Calculated properties

PBE0+SOC predicts that BiGaF6 in R-3 (+1% biaxial strain in the (11-20) plane) has a lowest zone-center optical phonon frequency (negative if imaginary) of 67.67 cm-1. DFT-HSE06 gives orthorhombic C1 Hf1 In1 Ti1 V1 in Pmmm, No. 47 a calculated band gap Eg of 0.00 eV. DFT-PBEsol predicts that Ga3Al2P2Bi3 in R3m has a V/N of 26.8 Å³ per atom. DFT-HSE06 predicts that orthorhombic As1 Ca2 Mg1 Sb1 in Cmc21, No. 36 (at 4 GPa) has a calculated band gap Eg of 1.48 eV. DFT-HSE06 predicts that orthorhombic Al1 In3 N1 Sb3 in Amm2, No. 38 has a N(E) within ~0.2 eV of EF of 0.151 states/eV per atom. DFT-PBEsol predicts that tetragonal ordered Ge0.25Si0.75 in P-4m2, No. 115 has a V/N of 20.6 Å³ per atom. rigid-ion Morse (force field) predicts that tetragonal Li2 O2 Sr1 in I41/amd, No. 141 has a lowest zone-center optical phonon frequency (negative if imaginary) of -134.8 cm-1. r2SCAN+rVV10 gives Sn3Ge2Se10 in P-3m1 (remark: doubtful: it relaxed to a cell whose proportions differ from the given one's by over 8%) an arithmetic mean of the Voigt and Reuss shear moduli of 19.51 GPa, an E_Hill of 49.21 GPa, an elastic stiffness constant C11 of 115.1 GPa, an elastic stiffness constant C12 of 34.60 GPa and an elastic stiffness constant C13 of 14.29 GPa. DFT-PBEsol predicts that RbAsH2 in Imm2 has a density ρ of 2.874 g/cc, an avg. NN distance rNN of 1.902 angstrom, a cell parameter a of 4.507 angstrom, a lattice constant b of 5.684 angstrom, a unit-cell parameter c of 7.327 angstrom and a ⟨dNN⟩ (Rb site, 5-fold coordination) of 3.103 angstrom. DFT-r2SCAN predicts that orthorhombic As2 Ba1 Cu4 in Cmmm, No. 65 (at 5 GPa) (remark: without LO-TO splitting) has a highest Γ-point phonon frequency of 269 cm-1. DFT-PBEsol gives orthorhombic As3 In5 S3 in Pmm2, No. 25 an arithmetic mean of the Voigt and Reuss shear moduli of 13.68 GPa, an E_Hill of 35.85 GPa, a Poisson's ratio (Voigt–Reuss–Hill average) of 0.311, a polycrystalline P-wave velocity of 3.222 km s⁻¹, a transverse sound velocity vt of the polycrystalline aggregate of 1.689 km s⁻¹ and a Debye temperature derived from elastic moduli of 184.8 K. PET-OMAD-S (machine-learned potential) gives rhombohedral Al1 Ca1 Cu2 in R-3m, No. 166 a lowest zone-center optical phonon frequency (negative if imaginary) of 105.4 cm-1. vdW-DF3-opt2 gives HfAl2 in P6/mmm a N(E) within ~0.2 eV of EF of 0.438 states/eV per atom and a ⟨vF⟩ of 6.172 10⁵ m/s. GFN1-xTB (tight binding) predicts that trigonal Al2 As1 Ga1 P2 in P3m1, No. 156 (+1% uniaxial strain along [11-20]) has an elastic strain energy of 0.612 meV atom⁻¹ and a σ_uniaxial (tensile > 0) of 0.875 GPa. WC predicts that rhombohedral Au1 Cr1 S2 in R-3m, No. 166 (-2% biaxial strain in the (10-10) plane) has a maximum spin magnetic moment on a single atom of 2.834 μ_B. DFT-PBEsol predicts that hexagonal As1 Au1 C2 Hf4 in P-6m2, No. 187 has a compression modulus of 177 GPa.